Simulation summary

r2SCAN predicts that SrVAsO₆ [P312, No. 149] (remark: without LO-TO splitting) has a highest phonon wavenumber at q = 0 (without LO–TO splitting) of 736 cm^-1.